anatase titanium(IV) oxide by PBEsol -> total energy with respect to the rutile-type structure -19.84 meV/atom
GeO2 (P-3m1) by r²SCAN+D3(BJ) (remark: doubtful: it includes the strain energy of another functional's geometry) -> total energy with respect to the rutile-type structure 180.1 meV/atom